Within r2SCAN+rVV10, the reaction Al-O + NH3 → Al-NH2 + H-O of one molecule with one Al-O bond in Al2SiO5 (amorphous) (at one 1.72 Å bond picked for a low transition state and for a low product, with the attacked Al bonded to 4 O, and the leaving O to 2 Al at an angle of 169° to the bond, with the molecule beside it, before it reacts) (remark: a learned potential made the glass; other bonds change too) is found to have a separation between the Al under attack and the departing O of 1.74 angstrom, an Al–N distance (attacked atom to the molecule's N) of 3.35 angstrom, a distance of the transferred hydrogen atom from the molecule's nitrogen atom of 1.03 angstrom and a distance between the leaving-group oxygen and the transferring hydrogen of 2.45 angstrom. Within r2SCAN+rVV10, the reaction Al-O + CH3OH → Al-OCH3 + H-O of one molecule with one Al-O bond in LaAlO3 (amorphous) (at one 1.81 Å bond picked as typical, with the attacked Al bonded to 4 O, and the leaving O to 2 Al and 2 La at angles of 94°, 97° and 158° to the bond, with the molecule beside it, before it reacts) (remark: a learned potential made the glass; other bonds change too) is found to have a separation between the Al under attack and the departing O of 1.79 angstrom, an Al–O distance (attacked atom to the molecule's O) of 2.78 angstrom, a distance of the transferred hydrogen atom from the molecule's oxygen atom of 1.11 angstrom and a distance between the leaving-group oxygen and the transferring hydrogen of 3.82 angstrom.